- Cu on the Ni site at the (110) twin boundary in MnP-type NiSi, most stable site, one solute atom per 0.68 nm²: r2SCAN d_min(Cu-Si) at the Cu solute 2.35 Å, d_min(Cu-Ni) at the Cu solute 2.59 Å, Bader charge on the Cu solute atom -0.13 e, volume of the Voronoi polyhedron around the Cu solute 12.3 Å³